DFT results

When SiH3(NiPr2) adsorbed on bare β-Si3N4(0001) (coverage 0.67 per nm², intact) is calculated with r²SCAN+rVV10 (remark: the surface is metastable, as it has a lower form; at best metastable, as a reacted form is lower in r2SCAN+rVV10), the minimum H-Si distance between adsorbate H and surface Si is 1.64 angstrom, the largest Si-H bond length change upon adsorption is 0.082 angstrom, the largest C-H bond length change upon adsorption is 0.035 angstrom and the largest Si-N bond length change upon adsorption is -0.019 angstrom.

We ran rev-vdW-DF2 on an atom of hydrogen bound to the silicon-terminated (10-12) face of NbSi<sub>2</sub> already covered with 13.7 oxygen atoms per square nanometer (supercell area of 1.53 nm²) (remark: the surface itself rearranges; the layer rearranges into a lower form than its reference; may include a further rebuilding of the surface) and found that its nearest surface Si distance from adsorbate H is 1.61 angstrom and its nearest surface Nb distance from adsorbate H is 1.95 angstrom.

When atomic H adsorbed on Si-terminated tetragonal WSi2(112) precovered with 7.2 H per nm² (1.24 nm² cell) is calculated with rev-vdW-DF2 (remark: the layer rearranges into a higher form than its reference, and a lower one may exist), the nearest surface Si distance from adsorbate H is 1.50 angstrom.

When atomic H adsorbed on Ru/Si-terminated CsCl-type RuSi(110) precovered with 10.3 Si per nm² (0.97 nm² cell) is calculated with rev-vdW-DF2, the nearest surface Si distance from adsorbate H is 1.50 angstrom.